| crystal | theory | remark | reaction enthalpy at 298 K [kJ/mol] | Gibbs energy of reaction at 100 °C and 1 bar [kJ/mol] | Gibbs energy of reaction at 200 °C and 1 bar [kJ/mol] | Gibbs energy of reaction at 300 °C and 1 bar [kJ/mol] | Gibbs energy of reaction at 400 °C and 1 bar [kJ/mol] |
|---|---|---|---|---|---|---|---|
| Hf(C₂H₅)Cl₃ + Zn(C₂H₅)₂ → Hf(C₂H₅)₂Cl₂ + Zn(C₂H₅)Cl (gas-phase ligand exchange) | ωB97M-V//ωB97X-D3(BJ) | not checked against measurements | 34.7 | 35.5 | 35.7 | 35.9 | 36.1 |